r2SCAN+rVV10 predicts that amorphous Si7Ge5Te61Se27 (remark: a learned potential made the glass; this method failed its lab check; its conductivities tend to be low) has a Allen-Feldman thermal conductivity (100 K) of 0.118 W/(m K), a Allen-Feldman thermal conductivity (150 K) of 0.122 W/(m K), a Allen-Feldman thermal conductivity (200 K) of 0.124 W/(m K), a Allen-Feldman thermal conductivity (250 K) of 0.124 W/(m K), a Allen-Feldman thermal conductivity (400 K) of 0.125 W/(m K) and a Allen-Feldman thermal conductivity (500 K) of 0.125 W/(m K).